According to r2SCAN meta-GGA, an O atom (bonded to 3 In and 1 Zn; 3.21 Å from the defect) at an O vacancy holding two H (charge 0; as two H on metals; the missing O was bonded to 4 In; nearest metals In at 2.1 Å, In at 2.3 Å, In at 2.4 Å, In at 2.8 Å and Zn at 3.7 Å) in amorphous In-Zn oxide (In:Zn = 2:1) (remark: such values missed their lab check; a learned potential made the glass; the sign means little, as η is near 1) has a ¹⁷O quadrupolar coupling constant C_Q of 1.55 MHz and an asymmetry ηQ of the quadrupole coupling tensor of 0.94.
According to RPBE on rescaled rev-vdW-DF2 geometries, inward diffusion of H at the Si-terminated (021) face of the C49 phase of TiSi₂ (axes a < c < b, the most weakly bound atom of an adsorbed layer of 9.8 H atoms/nm² (8 per cell), with the others left on the surface, from its most stable site up to 2.37 Å deep to that 2.37 to 4.73 Å deep) (remark: not checked against measurements; the real surface would probably be partly covered by its own adatoms; metastable, as a structure with another adatom moved lies lower; a lower minimum on the outer side makes the barrier from there higher; the saddle leads to a state with another adatom moved; not the effective barrier, as the route passes a lower minimum that would trap the atom) has a saddle-point energy relative to the initial site, ZPE not included of 0.15 eV.
According to HSE06 hybrid DFT, S on Si's site near the interface of SiO2 on Si(001) (model 3) (located in Si, interface 1 at a distance of 3.7 Å) (remark: one site in one model; this method missed its lab check) has a +1/0 CTL with respect to the VBM of Si of 0.70 eV.
According to r2SCAN+rVV10, zinc blende AlN with P on 2.08% of the anion sites (stress-free, Al48PN47 cell) (remark: not checked against measurements) has an energy relative to the wurtzite-type (B4) structure of 44.9 meV per formula unit.
According to RPBE//r2SCAN+rVV10, the reaction O-Mn(EtCp)* + H2O → O-Mn(OH)* + EtCpH (co-reactant's ligand exchange; following O-H* + Mn(EtCp)2 → O-Mn(EtCp)* + EtCpH; the grafted Mn is bonded to one O and one OH of the surface) on hydroxylated (101) surface of α-cristobalite SiO₂, 4.9 OH nm⁻², all single silanols (periodic surface cell, 1.63 nm²) (remark: r2SCAN+rVV10 missed its lab check on barriers) has a transition-state energy relative to the adsorbed state of 0.36 eV, a saddle-point energy relative to the separated reactants of 0.17 eV, a reverse activation barrier measured from the adsorbed final state of 0.57 eV and an energetic span of the reaction path, desorption included (largest rise from any state to a later one) of 0.36 eV.
At the r2SCAN+rVV10 level, a top Fe atom (originally bonded to 5 Cl) carrying 2 NH3 on (101̄4)-oriented FeCl₂ surface (1.50 nm^2 surface supercell) shows a Bader charge of the Fe atom of 1.35 e, a total ligand charge by Bader partitioning of 0.18 e, a Δz of the Fe atom (positive outward) of 0.28 Å, a smallest bond length linking the iron atom to the surface of 2.42 Å and a CN of Fe to the surface (remaining bonds, excluding ligands) of 4.
According to HSE06 on r2SCAN geometries, an O atom (bonded to 1 In and 3 Ga at 1.95 to 2.38 Å) in amorphous oxide of In and Ga in the atomic ratio 2:1 (non-defective cell, melt-quench realization 8) (remark: such values missed their lab check; a learned potential made the glass) has a ¹⁷O quadrupolar coupling constant C_Q of -2.28 MHz.
At the r2SCAN+rVV10//rev-vdW-DF2 level, the decomposition of adsorbed Mo(cyclo[CCHCHCHCH]) to an adsorbed molybdenum atom and adsorbed cyclo[CCHCHCHCH] on the silicon-terminated (110) surface of Mo₅Si₃ (remark: this method puts whole depositions too far uphill) shows a reaction energy relative to isolated adsorbed species, without coadsorbate interactions of 1.70 eV.